## wurtzite Al0.75Sc0.25N with B on 8.33% of the cation sites, stress-free, one quasi-random Al32Sc12B4N48 cell
DFT (LDA) results
remark: not checked against measurements
lattice constant a: 3.186 Å
lattice constant c: 4.903 Å

## gas-phase reaction Al(CH3CH(CH2)CH3)Br2 → AlHBr2 + CH3C(CH2)CH3
CCSD(T)//PBE0-D3(BJ) results
remark: the same calculation in ωB97M-V missed its lab check on main-group barriers
activation enthalpy at 298 K (one step): 119.8 kJ/mol